First-principles data

[r2SCAN+D3(BJ)] monoclinic Br₆CuZr in C2, point defect V_Zr×, 32-atom host supercell: total magnetization of the cell = 2 Bohr magnetons, largest local magnetic moment (spin contribution) = 0.479 Bohr magnetons
[HSE03] rhombohedral Al₂AsB₄N₅ in R3, point defect Bᵢ×, 48-atom host supercell: theoretical largest energy gap near the Fermi level = 1.252 eV, theoretical electronic gap between occupied and empty levels = 0.931 eV, total magnetization of the cell = 1 Bohr magnetons, largest local magnetic moment (spin contribution) = 0.135 Bohr magnetons